When Hf-site Ta in Hf1 Ir1 Rh1 Sn1 (I-4m2) (substitution level 1/8) is calculated with r²SCAN, the lattice constant a is 4.219 Å, the lattice constant c is 7.514 Å, the mean distance from the doped site to its 12 nearest neighbours is 2.850 Å and the change in volume per atom is -0.393 %. When BaTiRhP2 (I-4m2) is calculated with GGA-PBEsol, the lattice constant a is 3.943 Å, the lattice constant c is 12.88 Å, the density is 5.808 g/cm³, the mean distance to the nearest neighbour is 2.596 Å and the shortest distance between two atoms is 2.412 Å. We ran r²SCAN on Al3 Pt2 Y1 (P6/mmm) and found that its lattice constant a is 5.378 Å and its lattice constant c is 4.176 Å. We ran GGA-PBEsol on NpIr2Si2 (P4/nmm) (remark: not the ground state) and found that its lattice constant a is 4.081 Å, its lattice constant c is 9.812 Å, its density is 13.77 g/cm³, its mean distance to the nearest neighbour is 2.522 Å and its shortest distance between two atoms is 2.351 Å.